Within r²SCAN, C1 Fe1 Ni2 Zn1 [P4/mmm] is found to have a DOS at E_F of 0.35 per eV per atom.
Within r²SCAN, La2Ir4InSn3 [P-4m2] is found to have a mean interband ε″ (800–2500 nm) of 31.
Within r²SCAN, CaPt2InSn [P4/nmm] is found to have a shortest Pt–Sn bond length of 2.59 angstrom, a shortest Pt–In bond length of 2.73 angstrom and a shortest Ca–Pt bond length of 3.39 angstrom.
Within r²SCAN, Ag3 P2 S8 Yb1 [C2/c] is found to have a ΔH_f of -0.61 eV atom⁻¹.
Ca1 Ni5 P2 [Immm] was studied in r²SCAN, where its DOS at E_F equals 0.64 per eV per atom.
Within r²SCAN+rVV10, Cl4 Cs2 Cu1 [Pnma] is found to have an energy above hull (E_hull) of 14 meV atom⁻¹, an atomisation energy per atom of 3.28 eV atom⁻¹ and a crystal density of 3.54 g cm⁻³.
I6 Rb2 Tl1 V1 [R-3] was studied in r²SCAN+U+rVV10, where its in-plane (ab) electron effective mass equals 28 m₀.
Within r²SCAN+rVV10, C34H30N4O12 [P-1] is found to have a 2p orbital population per N atom (occupied states) of 3.5 and a centroid of the occupied N 2p PDOS (E_VBM = 0) of -4.30 eV.